First-principles data

We ran GGA-PBEsol on neutral V_Fe (site 1 of 5) in Fe₇NiB₄ (space group Amm2) (36-atom host supercell) and found that its density of states within about 0.4 eV of the Fermi level is 0.809 states/eV per atom, its spin polarisation near the Fermi level is -9.72 %, its net spin moment of the cell is 33.41 μB and its largest spin moment on one atom is 2.060 μB.